First-principles data

[revPBE] Al2SeS, isolated sheet, biaxial strain ε∥ = +3%: E_vac − E_VBM = 5.58 eV
[PBE] WSSe, sheet (remark: doubtful): E_vac − E_VBM = 5.05 eV